r2SCAN hyperfine tensors in a cluster-correlation expansion (single nuclei) gives the negatively charged NV center in diamond with a ¹³C abundance of 2.27% a Ramsey time T2* of 0.504 µs.